DFT results

1. monoclinic Cr2 O5 Sr1 in P2$_1$/m: PBEsol+DMFT long-time d-shell moment in the paramagnet (maximum over sites) 1.916 μ_B, max. instantaneous d moment 2.289 μ_B
2. CoSi2 in P6/mmm: PBEsol+DMFT long-time d-shell moment in the paramagnet (maximum over sites) 0.288 μ_B, max. instantaneous d moment 1.437 μ_B, mass enhancement m*/m 1.382
3. tetragonal Al3 Co4 Ti1 in I4/mmm, pressurized to 12 GPa: PBEsol+DMFT long-time d-shell moment in the paramagnet (maximum over sites) 0.214 μ_B, max. instantaneous d moment 1.581 μ_B, mass enhancement m*/m 1.434
4. rhombohedral Co1 Ir1 Zr2 in R-3m: PBEsol+DMFT long-time d-shell moment in the paramagnet (maximum over sites) 0.844 μ_B, max. instantaneous d moment 1.566 μ_B, mass enhancement m*/m 1.915
5. tetragonal Co$_2$B (dicobalt boride) in I4/mcm, +0.5% uniaxial strain parallel to [110]: PBEsol+DMFT long-time d-shell moment in the paramagnet (maximum over sites) 0.438 μ_B, max. instantaneous d moment 1.485 μ_B, mass enhancement m*/m 1.743
6. hexagonal Ni2 Sb1 Sn1 in P-6m2: PBEsol+DMFT long-time d-shell moment in the paramagnet (maximum over sites) 0.064 μ_B, max. instantaneous d moment 0.963 μ_B, mass enhancement m*/m 1.231
7. Zr6RuGa2 in P-62m: PBEsol+DMFT long-time d-shell moment in the paramagnet (maximum over sites) 0.031 μ_B, max. instantaneous d moment 1.496 μ_B, mass enhancement m*/m 1.008
8. MoZr2Se3Te3 in P3m1: PBEsol+DMFT long-time d-shell moment in the paramagnet (maximum over sites) 0.371 μ_B, max. instantaneous d moment 1.926 μ_B, mass enhancement m*/m 1.188
9. L12 TiAl3 in Pm-3m: PBEsol+DMFT long-time d-shell moment in the paramagnet (maximum over sites) 0.165 μ_B, max. instantaneous d moment 1.656 μ_B, mass enhancement m*/m 1.128
10. orthorhombic Cd1 O10 V4 in Amm2, +1.5% uniaxial strain parallel to [001]: PBEsol+DMFT long-time d-shell moment in the paramagnet (maximum over sites) 1.021 μ_B, max. instantaneous d moment 1.623 μ_B
11. cubic Co1 Ge1 Mn1 Pt1 in F-43m: PBEsol+DMFT long-time d-shell moment in the paramagnet (maximum over sites) 3.733 μ_B, max. instantaneous d moment 3.852 μ_B
12. Co3AgAl3 in I4mm: PBEsol+DMFT long-time d-shell moment in the paramagnet (maximum over sites) 1.329 μ_B, max. instantaneous d moment 1.780 μ_B, mass enhancement m*/m 2.624
13. orthorhombic B4 Mg1 Mn2 W1 in Pmmm: PBEsol+DMFT long-time d-shell moment in the paramagnet (maximum over sites) 0.773 μ_B, max. instantaneous d moment 2.054 μ_B, mass enhancement m*/m 1.828
14. tetragonal Ag2 Co1 Si1 Te4 in I-42m: PBEsol+DMFT long-time d-shell moment in the paramagnet (maximum over sites) 1.900 μ_B, max. instantaneous d moment 2.009 μ_B
15. rhombohedral Fe3 Sn2 in R-3m, +1% uniaxial strain parallel to [0001]: PBEsol+DMFT long-time d-shell moment in the paramagnet (maximum over sites) 1.509 μ_B, max. instantaneous d moment 2.180 μ_B, mass enhancement m*/m 3.702
16. trigonal Nb1 Pt4 S6 Se4 in P3m1, under uniaxial strain of +2.4% in the [11-20] direction, other dimensions fixed: PBEsol+DMFT long-time d-shell moment in the paramagnet (maximum over sites) 0.277 μ_B, max. instantaneous d moment 1.708 μ_B, mass enhancement m*/m 1.188
17. orthorhombic Ge4 Ni1 Ti1 in F222: PBEsol+DMFT long-time d-shell moment in the paramagnet (maximum over sites) 0.126 μ_B, max. instantaneous d moment 1.630 μ_B, mass enhancement m*/m 1.141
18. tetragonal Ni1 Rh4 Sn3 Sr2 in P-4m2: PBEsol+DMFT long-time d-shell moment in the paramagnet (maximum over sites) 0.458 μ_B, max. instantaneous d moment 1.133 μ_B, mass enhancement m*/m 1.595
19. monoclinic NiSe$_2$ (nickel diselenide) in C2/m, +3.6% (001) biaxial strain, out-of-plane dimension fixed: PBEsol+DMFT long-time d-shell moment in the paramagnet (maximum over sites) 0.231 μ_B, max. instantaneous d moment 1.100 μ_B, mass enhancement m*/m 1.332
20. Cr7Ir in P4/mmm, on the lattice of Co7Ir: PBEsol+DMFT long-time d-shell moment in the paramagnet (maximum over sites) 0.261 μ_B, max. instantaneous d moment 1.962 μ_B, mass enhancement m*/m 1.269
21. hexagonal Ge6 Hf1 Ni6 in P6/mmm, -0.75% biaxial strain parallel to (0001): PBEsol+DMFT long-time d-shell moment in the paramagnet (maximum over sites) 0.060 μ_B, max. instantaneous d moment 0.984 μ_B, mass enhancement m*/m 1.199
22. TiSHCl in R3m, on the lattice of ZrSHCl: PBEsol+DMFT long-time d-shell moment in the paramagnet (maximum over sites) 0.000 μ_B, max. instantaneous d moment 1.473 μ_B
23. tetragonal O1 Rb1 S2 V2 in P4/mmm, in the unit cell of CsV$_2$S$_2$O: PBEsol+DMFT long-time d-shell moment in the paramagnet (maximum over sites) 2.156 μ_B, max. instantaneous d moment 2.503 μ_B
24. hexagonal Mo3 S8 V1 in P-6m2, pressurized to 1.5 GPa: PBEsol+DMFT long-time d-shell moment in the paramagnet (maximum over sites) 0.456 μ_B, max. instantaneous d moment 1.812 μ_B, mass enhancement m*/m 1.411